Calculated properties

crystal & case & theory & remark & result \\
\hline
amorphous InGaZnO4 of low density (5.24 g/cm³) & O atom (neighbours Zn at 2.01 Å (which has 4 O), In at 2.09 Å (5 O), In at 2.14 Å (6 O), Zn at 2.16 Å (3 O); 2.92 Å from the defect) at an O vacancy with one H 2.8 Å away (charge -1; as H on metal; the missing O was bonded to 2 Ga and 2 Zn; the metals nearest to the vacant site are Ga at 1.5 Å, Ga at 1.6 Å, Zn at 2.5 Å, Zn at 2.8 Å and Ga at 3.6 Å) & LAK on r2SCAN geometries & such values missed their lab check; a learned potential made the glass; metals trap two of the electrons, and in HSE06 such forms are almost never as stable as charge +1 & quadrupole coupling C_Q of ¹⁷O 2.20 MHz; field-gradient asymmetry η 0.89 \\
amorphous In$_{2}$O$_{3}$ (a-In$_{2}$O$_{3}$) & O atom (bonded to 4 In; 3.31 Å from the defect) at an O vacancy (charge 0; the missing O was bonded to 4 In; nearest metals In at 1.7 Å, In at 2.0 Å, In at 2.3 Å, In at 2.7 Å and In at 3.4 Å) & HSE06 on r2SCAN geometries & such values missed their lab check; a learned potential made the glass & quadrupole coupling C_Q of ¹⁷O 2.34 MHz \\
amorphous oxide of In and Ga in the atomic ratio 3:1 & O atom (bonded to 1 In and 2 Ga; 3.30 Å from the defect) at interstitial H (charge +1; as a hydroxyl; nearest metals Ga at 2.2 Å, In at 2.6 Å, In at 2.6 Å, In at 2.7 Å and In at 2.7 Å) & DFT (r2SCAN) & such values missed their lab check; a learned potential made the glass & quadrupole coupling C_Q of ¹⁷O 5.43 MHz; field-gradient asymmetry η 0.67 \\
amorphous multicomponent oxide with In, Ga and Zn cations in a mole ratio of 2:1:2 & O atom (bonded to 1 In and 2 Zn; 2.72 Å from the defect) at interstitial H (charge -1; as a hydroxyl; nearest metals Zn at 2.6 Å, Zn at 2.7 Å, In at 2.7 Å, Ga at 3.0 Å and Zn at 3.2 Å) & DFT (r2SCAN) & such values missed their lab check; a learned potential made the glass; it may ionize in a larger cell; metals trap two of the electrons, and in HSE06 such forms are almost never as stable as charge +1; includes a lasting rearrangement of the glass & quadrupole coupling C_Q of ¹⁷O 5.86 MHz; field-gradient asymmetry η 0.41 \\
amorphous oxide of In and Ga in the atomic ratio 2:1 & O atom (bonded to 4 In; 3.52 Å from the defect) at an O vacancy holding one H (charge +1; as H on metal; the missing O was bonded to 2 In and 1 Ga; nearest metals Ga at 1.9 Å, In at 2.1 Å, In at 2.7 Å, In at 3.3 Å and In at 3.5 Å) & HSE06 on r2SCAN geometries & such values missed their lab check; a learned potential made the glass & quadrupole coupling C_Q of ¹⁷O -2.93 MHz \\
amorphous Ga-Zn oxide (Ga:Zn = 1:1) & O atom (neighbours Ga at 1.81 Å (which has 4 O), Ga at 1.82 Å (4 O), Zn at 2.10 Å (4 O); 2.58 Å from the defect) at interstitial H (charge -1; as H on metal; nearest metals Zn at 1.7 Å, Zn at 1.7 Å, Ga at 3.1 Å, Ga at 3.2 Å and Ga at 3.4 Å) & DFT (r2SCAN) & such values missed their lab check; a learned potential made the glass; usually not the lowest form at this charge & quadrupole coupling C_Q of ¹⁷O 5.65 MHz; field-gradient asymmetry η 0.19 \\
amorphous oxide of In and Ga in the atomic ratio 1:5 & O atom (bonded to 1 In and 2 Ga; 3.36 Å from the defect) at interstitial H (charge -1; as a hydroxyl; nearest metals Ga at 2.3 Å, Ga at 2.8 Å, Ga at 2.8 Å, Ga at 2.8 Å and Ga at 3.2 Å) & HSE06 on r2SCAN geometries & such values missed their lab check; a learned potential made the glass; the structure isn't a minimum in HSE06; metals trap two of the electrons, and in HSE06 such forms are almost never as stable as charge +1 & quadrupole coupling C_Q of ¹⁷O 4.79 MHz \\
amorphous oxide of Ga and Zn in the atomic ratio 5:1 & O atom (bonded to 3 Ga at 1.80 to 2.05 Å), defect-free, melt-quenched sample 3 & LAK on r2SCAN geometries & such values missed their lab check; a learned potential made the glass & quadrupole coupling C_Q of ¹⁷O 4.27 MHz \\
amorphous oxide of In and Zn in the atomic ratio 1:2 & O atom (bonded to 4 In; 2.32 Å from the defect) at interstitial H (charge +1; as a hydroxyl; nearest metals Zn at 2.3 Å, In at 2.5 Å, In at 2.6 Å, In at 2.8 Å and In at 2.9 Å) & HSE06 on r2SCAN geometries & such values missed their lab check; a learned potential made the glass & quadrupole coupling C_Q of ¹⁷O 1.38 MHz \\
amorphous In-Ga-Zn oxide (In:Ga:Zn = 10:1:1) & O atom (bonded to 3 In; 3.04 Å from the defect) at an O vacancy with one H 3.1 Å away (charge -1; as H on metal; the missing O was bonded to 4 In; the metals nearest to the vacant site are In at 1.7 Å, In at 1.9 Å, In at 2.2 Å, In at 3.1 Å and In at 3.7 Å) & LAK on r2SCAN geometries & such values missed their lab check; a learned potential made the glass; it may ionize in a larger cell; metals trap two of the electrons, and in HSE06 such forms are almost never as stable as charge +1 & quadrupole coupling C_Q of ¹⁷O -3.85 MHz \\
amorphous In-Zn oxide (In:Zn = 1:1) & O atom (bonded to 2 In and 2 Zn; 3.13 Å from the defect) at an O vacancy (charge 0; the missing O was bonded to 4 In; nearest metals In at 1.4 Å, In at 2.0 Å, In at 2.4 Å, In at 2.5 Å and Zn at 3.3 Å) & DFT (r2SCAN) & such values missed their lab check; a learned potential made the glass & quadrupole coupling C_Q of ¹⁷O 2.52 MHz; field-gradient asymmetry η 0.89 \\
amorphous multicomponent oxide with In, Ga and Zn cations in a mole ratio of 3:1:2 & O atom (bonded to 2 In and 2 Zn; 3.29 Å from the defect) at an O vacancy (charge 0; the missing O was bonded to 3 In and 1 Ga; nearest metals In at 1.9 Å, In at 2.1 Å, In at 2.3 Å, Ga at 2.9 Å and Zn at 3.3 Å) & LAK on r2SCAN geometries & such values missed their lab check; a learned potential made the glass & quadrupole coupling C_Q of ¹⁷O 2.35 MHz \\
amorphous multicomponent oxide with In, Ga and Zn cations in a mole ratio of 1:1:4 & O atom (bonded to 1 In, 1 Ga and 1 Zn; to 1 In, 2 Ga and 1 Zn without the defect; 2.76 Å from the defect) at an O vacancy (charge +2; the missing O was bonded to 1 In and 2 Zn; nearest metals Zn at 1.9 Å, Zn at 2.2 Å, Zn at 2.6 Å, In at 3.0 Å and In at 3.4 Å) & HSE06 on r2SCAN geometries & such values missed their lab check; a learned potential made the glass & quadrupole coupling C_Q of ¹⁷O 4.98 MHz \\
amorphous oxide of Ga and Zn in the atomic ratio 2:1 & O atom (bonded to 3 Ga and 1 Zn at 1.95 to 2.09 Å), defect-free, melt-quenched sample 5 & r2SCAN with semicore states & such values missed their lab check; a learned potential made the glass & quadrupole coupling C_Q of ¹⁷O 1.92 MHz \\
amorphous multicomponent oxide with In, Ga and Zn cations in a mole ratio of 1:3:6 & O atom (bonded to 1 In, 1 Ga and 2 Zn; 2.94 Å from the defect) at interstitial H (charge +1; as a hydroxyl; nearest metals Zn at 2.3 Å, Zn at 2.4 Å, Ga at 2.5 Å, Zn at 2.6 Å and Ga at 2.7 Å) & DFT (r2SCAN) & such values missed their lab check; a learned potential made the glass; the sign means little, as η is near 1 & quadrupole coupling C_Q of ¹⁷O -2.78 MHz; field-gradient asymmetry η 0.93 \\
amorphous oxide of In and Ga in the atomic ratio 1:1 & O atom (bonded to 1 In and 2 Ga; 2.88 Å from the defect) at an O vacancy holding two H (charge +2; as one H on metal and a hydroxyl; the missing O was bonded to 2 In and 1 Ga; nearest metals Ga at 1.8 Å, In at 2.3 Å, In at 2.9 Å, In at 3.7 Å and Ga at 3.7 Å) & DFT (r2SCAN) & such values missed their lab check; a learned potential made the glass & quadrupole coupling C_Q of ¹⁷O 4.03 MHz; field-gradient asymmetry η 0.28 \\
amorphous oxide of In and Zn in the atomic ratio 2:1 & O atom (bonded to 3 In and 1 Zn; 2.69 Å from the defect) at interstitial H (charge +1; as a hydroxyl; nearest metals In at 2.6 Å, In at 2.6 Å, In at 2.7 Å, Zn at 2.8 Å and Zn at 2.9 Å) & HSE06 on r2SCAN geometries & such values missed their lab check; a learned potential made the glass & quadrupole coupling C_Q of ¹⁷O 2.86 MHz \\
amorphous multicomponent oxide with In, Ga and Zn cations in a mole ratio of 1:4:1 & O atom (bonded to 3 Ga; 2.97 Å from the defect) at an O vacancy (charge +2; the missing O was bonded to 3 Ga; nearest metals Ga at 2.3 Å, Ga at 2.3 Å, Ga at 2.9 Å, Zn at 3.0 Å and Ga at 3.0 Å) & HSE06 on r2SCAN geometries & such values missed their lab check; a learned potential made the glass; includes a lasting rearrangement of the glass & quadrupole coupling C_Q of ¹⁷O 6.12 MHz \\
amorphous Ga$_{2}$O$_{3}$ (a-Ga$_{2}$O$_{3}$) & O atom (bonded to 3 Ga; 2.62 Å from the defect) at an O vacancy (charge 0; the missing O was bonded to 3 Ga; nearest metals Ga at 1.4 Å, Ga at 1.8 Å, Ga at 2.2 Å, Ga at 2.8 Å and Ga at 3.0 Å) & HSE06 on r2SCAN geometries & such values missed their lab check; a learned potential made the glass & quadrupole coupling C_Q of ¹⁷O 5.79 MHz \\
amorphous multicomponent oxide with In, Ga and Zn cations in a mole ratio of 2:1:3 & O atom (neighbours Zn at 1.89 Å (which has 4 O), Zn at 1.92 Å (4 O), In at 2.15 Å (5 O); 3.09 Å from the defect) at an O vacancy holding one H (charge -1; as H on metal; the missing O was bonded to 2 In and 2 Zn; nearest metals In at 2.2 Å, In at 2.3 Å, Zn at 2.4 Å, Ga at 2.9 Å and Zn at 3.0 Å) & LAK on r2SCAN geometries & such values missed their lab check; a learned potential made the glass; it may ionize in a larger cell; metals trap two of the electrons, and in HSE06 such forms are almost never as stable as charge +1 & quadrupole coupling C_Q of ¹⁷O 4.82 MHz; field-gradient asymmetry η 0.32 \\
amorphous multicomponent oxide with In, Ga and Zn cations in a mole ratio of 1:2:1 & O atom (bonded to 2 In and 1 Ga; 3.55 Å from the defect) at an O vacancy holding two H (charge 0; as two H on metals; the missing O was bonded to 2 Ga and 1 Zn; nearest metals Zn at 1.7 Å, Ga at 1.9 Å, Ga at 2.1 Å, Ga at 3.1 Å and Zn at 3.3 Å) & DFT (r2SCAN) & such values missed their lab check; a learned potential made the glass & quadrupole coupling C_Q of ¹⁷O 4.62 MHz; field-gradient asymmetry η 0.58 \\
amorphous oxide of Ga and Zn in the atomic ratio 1:5 & O atom (bonded to 4 Zn; 3.81 Å from the defect) at an O vacancy (charge +2; the missing O was bonded to 1 Ga and 2 Zn; nearest metals Zn at 1.8 Å, Zn at 1.8 Å, Ga at 2.9 Å, Zn at 3.1 Å and Zn at 3.5 Å) & DFT (r2SCAN) & such values missed their lab check; a learned potential made the glass & quadrupole coupling C_Q of ¹⁷O 2.73 MHz; field-gradient asymmetry η 0.66 \\
amorphous oxide of In and Zn in the atomic ratio 5:1 & O atom (bonded to 3 In and 1 Zn at 1.97 to 2.30 Å), defect-free, melt-quenched sample 5 & r2SCAN with semicore states & such values missed their lab check; a learned potential made the glass & quadrupole coupling C_Q of ¹⁷O -2.02 MHz \\
amorphous multicomponent oxide with In, Ga and Zn cations in a mole ratio of 1:3:2 & O atom (bonded to 1 In and 2 Ga; 2.91 Å from the defect) at interstitial H (charge -1; as H on metal; nearest metals Zn at 1.8 Å, In at 2.0 Å, Zn at 2.0 Å, Ga at 3.1 Å and Zn at 3.6 Å) & LAK on r2SCAN geometries & such values missed their lab check; a learned potential made the glass; usually not the lowest form at this charge; includes a lasting rearrangement of the glass & quadrupole coupling C_Q of ¹⁷O 4.86 MHz \\
amorphous multicomponent oxide with In, Ga and Zn cations in a mole ratio of 3:2:1 & O atom (neighbours Ga at 1.87 Å (which has 4 O), Zn at 1.91 Å (3 O), In at 2.18 Å (5 O), In at 2.48 Å (6 O); 2.47 Å from the defect) at an O vacancy (charge +2; the missing O was bonded to 2 In, 1 Ga and 1 Zn; nearest metals In at 2.3 Å, In at 2.3 Å, Ga at 2.3 Å, Zn at 2.4 Å and Ga at 3.6 Å) & LAK on r2SCAN geometries & such values missed their lab check; a learned potential made the glass; includes a lasting rearrangement of the glass & quadrupole coupling C_Q of ¹⁷O -1.94 MHz; field-gradient asymmetry η 0.19 \\
amorphous multicomponent oxide with In, Ga and Zn cations in a mole ratio of 2:3:1 & O atom (bonded to 2 In and 2 Ga at 1.93 to 2.26 Å), defect-free, melt-quenched sample 5 & r2SCAN with semicore states & such values missed their lab check; a learned potential made the glass & quadrupole coupling C_Q of ¹⁷O 2.41 MHz \\
amorphous oxide of Ga and Zn in the atomic ratio 1:2 & O atom (bonded to 2 Ga and 1 Zn; 2.82 Å from the defect) at an O vacancy (charge 0; the missing O was bonded to 1 Ga and 3 Zn; nearest metals Ga at 1.4 Å, Zn at 1.6 Å, Zn at 2.2 Å, Zn at 2.3 Å and Zn at 3.2 Å) & LAK on r2SCAN geometries & such values missed their lab check; a learned potential made the glass & quadrupole coupling C_Q of ¹⁷O 4.22 MHz \\
amorphous oxide of In and Ga in the atomic ratio 1:2 & O atom (bonded to 3 Ga; 3.42 Å from the defect) at interstitial H (charge -1; as a hydroxyl; nearest metals Ga at 2.5 Å, In at 2.7 Å, Ga at 3.1 Å, In at 3.2 Å and Ga at 3.2 Å) & DFT (r2SCAN) & such values missed their lab check; a learned potential made the glass; the structure isn't a minimum in HSE06; metals trap two of the electrons, and in HSE06 such forms are almost never as stable as charge +1; includes a lasting rearrangement of the glass & quadrupole coupling C_Q of ¹⁷O 5.75 MHz; field-gradient asymmetry η 0.14 \\
amorphous In-Ga-Zn oxide (In:Ga:Zn = 4:1:1) & O atom (bonded to 3 In; 3.22 Å from the defect) at an O vacancy (charge 0; the missing O was bonded to 4 In; nearest metals In at 2.0 Å, In at 2.1 Å, In at 2.5 Å, In at 2.7 Å and Ga at 3.4 Å) & DFT (r2SCAN) & such values missed their lab check; a learned potential made the glass & quadrupole coupling C_Q of ¹⁷O 5.51 MHz; field-gradient asymmetry η 0.45 \\
amorphous multicomponent oxide with In, Ga and Zn cations in a mole ratio of 1:1:2 & O atom (bonded to 1 In, 1 Ga and 2 Zn at 1.82 to 2.12 Å), defect-free, melt-quenched sample 8 & r2SCAN with semicore states & such values missed their lab check; a learned potential made the glass & quadrupole coupling C_Q of ¹⁷O -1.63 MHz \\
amorphous oxide of In and Zn in the atomic ratio 1:5 & O atom (bonded to 1 In and 2 Zn; 2.54 Å from the defect) at interstitial H (charge -1; as H on metal; nearest metals In at 1.8 Å, Zn at 1.8 Å, Zn at 2.8 Å, Zn at 2.9 Å and Zn at 3.0 Å) & DFT (r2SCAN) & such values missed their lab check; a learned potential made the glass; usually not the lowest form at this charge & quadrupole coupling C_Q of ¹⁷O 3.01 MHz; field-gradient asymmetry η 0.63 \\